Calculated properties

cubic Y2O3 (space group Ia-3), Ca on Y's site, charge 0, spin 1/2, on the Y site with 6 O at a mean 2.28 Å, about C1 symmetry, nucleus: O with 4 Y at 2.22 to 2.37 Å, 2.99 Å from the atom with the most spin; HSE06 (remark: a lower, rearranged state exists); ¹⁷O A-tensor eigenvalue of smallest magnitude 0.21 MHz; ¹⁷O A-tensor eigenvalue of intermediate magnitude 0.39 MHz; largest-magnitude principal value of the ¹⁷O hyperfine tensor -19.3 MHz; A$_{iso}$^core(¹⁷O) 5.42 MHz
4H-SiC, Ge$_{\mathrm{Si}}$–V$_{\mathrm{C}}$ center, Si_h–C_k site pair, total magnetization 1 μ_B (q = +1) and 0 μ_B (q = 0); r²SCAN (remark: such values missed their lab check); relaxation energy in charge state +1, from the equilibrium geometry of charge state 0 0.64 eV; dimensionless Huang–Rhys coupling constant S for the defect relaxing in charge state +1 from its charge 0 geometry 17; ħω_eff, charge state q = +1, along the +1/0 configuration coordinate 35 meV; relaxation energy in charge state 0, from the equilibrium geometry of charge state +1 0.60 eV; dimensionless Huang–Rhys coupling constant S for the defect relaxing in charge state 0 from its charge +1 geometry 15; ħω_eff, charge state q = 0, along the +1/0 configuration coordinate 36 meV
ZrSiO$_{4}$ (space group I4$_{1}$/amd), V$_{\mathrm{O}}$–V$_{\mathrm{O}}$ center, defect charge of -2; r²SCAN (remark: the vacancy's electrons may be shared out unevenly); Bader charge on a single O atom at 3.2 Å from the defect centre, the lower of 2 distinct values there -1.52 e; Bader charge of one O atom 3.2 Å from the defect center (higher value of the 2 types at that distance) -1.46 e; QTAIM charge of a single O atom 3.3 Å away from the defect centre -1.50 e; mean Bader charge per atom for 3 O atoms lying 3.5 Å from the defect center -1.49 e; QTAIM charge of a single Zr atom 3.5 Å away from the defect centre 2.45 e; QTAIM charge of a single O atom 3.7 Å away from the defect centre -1.45 e
hydroxylated (0001) surface of α-Al$_{2}$O$_{3}$ with a bridging OH density of 15.3 nm⁻², C atom (in C4H10AlO2; bonded to 3 H and O) of the adsorbed product of the step O-AlMe(OiPr)* + H2O2 → O-Al(OMe)(OiPr)* + H2O (earlier: AlMe2(OiPr) monomer binds at O-H and loses Me as CH4), θ = 0.73 nm⁻²; HSE06 ΔSCF on r²SCAN+rVV10 geometries (remark: its lab check passed, but had no case like this; the product may have lower forms); BE(C 1s) relative to E$_{vac}$ of the surface prior to adsorption (single-line experimental calibration) 290.23 eV
SiH$_{2}$Cl$_{2}$* scission to SiH$_{2}$Cl* + Cl* on Si-terminated CoSi$_{2}$ (111) precovered by 9.0 Cl nm⁻², slab area 1.12 × 10⁻¹⁴ cm² per cell; RPBE//rev-vdW-DF2 (remark: the barrier may be too high, as the path starts above the reactants' lowest state; may include a further rebuilding of the surface; the clean surface was searched harder than the layer; it binds differently on the clean surface); coverage-induced shift of the transition-state energy from its clean-surface value, both relative to the gas phase 4.06 eV
cubic BN, Cr$_{\mathrm{B}}$, charge -2, spin 5/2, about Td symmetry, nucleus: N with 3 B at 1.48 Å and 1 Cr at 1.88 Å, 1.88 Å from the atom with the most spin, mean of 4 alike; HSE06; ¹⁴N isotropic hyperfine coupling constant -2.27 MHz; ¹⁴N anisotropic hyperfine constant b (A∥ = a + 2b) 0.25 MHz; ¹⁴N nuclear quadrupole coupling constant -3.00 MHz; η$_{Q}$ 0.00; Voronoi spin population of the atom 0.073 electrons; net s-electron spin within the atom's projector augmented-wave sphere -0.004 electrons
cyclo[CH(SiCl$_{2}$)CHCHCHCH](ads) → Cp(ads) + SiCl$_{2}$(ads) on tetragonal MoSi$_{2}$(110) with Mo/Si termination; harmonic transition-state theory on rev-vdW-DF2 (remark: this method missed its lab check on barriers); log10(k$_{1}$/s⁻¹), forward step, T = 200 °C 2.3; log10(k$_{1}$/s⁻¹), forward step, T = 300 °C 4.5; log10(k$_{1}$/s⁻¹), forward step, T = 400 °C 6.1; common logarithm of the rate constant of the back reaction in s⁻¹ per site, at 300 °C and unit coverages 9.0
α-cristobalite SiO2(101) with 4.9 single silanols per nm², reaction In-O-H* + TiCl4 → In-O-TiCl3* + HCl (next cycle's ligand exchange; following O-H* + InMe3 → O-InMe2* + CH4 and then O-InMe2* + H2O → O-InMe(OH)* + CH4 and then O-InMe(OH)* + H2O → O-In(OH)2* + CH4; the grafted In is bonded to one O and one OH of the surface), 1.63 nm² cell; RPBE//r²SCAN+rVV10 (remark: r2SCAN+rVV10 missed its lab check on barriers; a lower path may exist; other bonds change too; the starting surface has a lower form); energy barrier relative to the adsorbed reactants 0.73 eV; relative energy of the TS (separated reactants = 0) 0.30 eV; ΔE‡_rev (adsorbed products → TS) 0.44 eV